First-principles data

compound, space group, case, functional, result
CsSrF3, "P4/mbm, No. 127", "neutral fluorine monovacancy (VF) (2-fold site), 30-atom supercell", r²SCAN0, calculated width of the largest electronic gap close to E_F 6.544 eV; calculated energy gap between occupied and unoccupied states 2.229 eV; net spin magnetization integrated over the cell 1 μB; largest atomic spin magnetic moment 0.028 μB
HfPt2S3Se3, "P3m1, No. 156", -, HSE06+D3(BJ), calculated width of the largest electronic gap close to E_F 0.797 eV; calculated energy gap between occupied and unoccupied states 0.797 eV